First-principles data

Compound; Space group; System; Functional; Remark; Result
Cr7MnW4Ge2Si2; Fmm2; -; MACE-MPA-0 (machine-learned potential); -; "shear sound speed (polycrystalline) 2.754 km/s; Debye temperature from elastic constants 387.8 K"
La4Co2Sn5; C2/m; -; HSE06; -; mean atomic volume 25.8 Å3/atom
MnPbLi2Cl6; R-3; -; BEEF-vdW; -; "hole effective mass (harmonic mean over directions) 1.104 m_0; highest spin magnetic moment among all atomic sites 4.490 Bohr magnetons"
ZrWTi3C5; R3m; Lu substituting for Zr, 1 in 4; r²SCAN+rVV10; -; near-Fermi-level density of states (DOS, window half-width ≈ 0.4 eV) 0.227 states/eV per atom
Mo2W2Ta; R-3m; (0001) face, 9.1 Å thin film; vdW-DF-cx; -; near-Fermi-level density of states (DOS, window half-width ≈ 0.2 eV) 0.878 states/eV per atom
PtZr2Si2; C2/m; -; r2SCAN; -; near-Fermi-level density of states (DOS, window half-width ≈ 0.4 eV) 0.508 states/eV per atom
ordered Hf0.5Zr0.5O2; I4_1/a; neutral interstitial H (H_i), 24-atom supercell; r2SCAN; -; displacement d_max of the most displaced host atom 0.501 Å
Al3Pt4Y2Ge; P-4m2; -; r2SCAN; -; near-Fermi-level density of states (DOS, window half-width ≈ 0.4 eV) 0.414 states/eV per atom
Mo4TaS10; Cm; neutral missing S atom (VS) (site 7 of 10), 30-atom supercell; r²SCAN+D3(BJ); -; near-Fermi-level density of states (DOS, window half-width ≈ 0.4 eV) 0.183 states/eV per atom
Al2MnV; P4/mmm; neutral interstitial He (He_i), 32-atom supercell; r2SCAN; doubtful; "near-Fermi-level density of states (DOS, window half-width ≈ 0.4 eV) 0.487 states/eV per atom; DOS spin polarization near EF -11.66 %; net spin magnetisation per cell 24.07 Bohr magnetons; highest spin magnetic moment among all atomic sites 3.067 Bohr magnetons"
Al2CoRu2; I4/mmm; (001) face, 14.0 Å thin film; r2SCAN; -; γ_surf 1.32 J/m²
Ru2RhCo3; P3m1; -; r2SCAN; -; enthalpy of formation 0.08 eV/atom
Ta4Nb5; P-3m1; (10-10) surface, 4.0 Å film; PBEsol; -; theoretical band gap 0.00 eV
InV5BC; Imm2; -; r²SCAN+D3(BJ); -; enthalpy of formation -0.31 eV/atom
Zr5In3; -; (110) film, about 8 Å thick ({101} on the underlying tetragonal axes); HSE12; -; theoretical band gap 0.00 eV
PdRh2La2; P4/mbm; (101) face, 12.0 Å thin film; r2SCAN; doubtful: the cells may differ in a second way, such as a distortion that only some of them made, so their differences needn't come from the stated change; γ_surf 0.96 J/m²